DFT results

[PBEsol] rhombohedral Y₂SeH₄ (space group R3̄m, no. 166): mean electron effective mass = 0.51 m_e
[r²SCAN] orthorhombic CaMg₂MnSe₄ (space group Fmmm, no. 69): mean electron effective mass = 0.30 m_e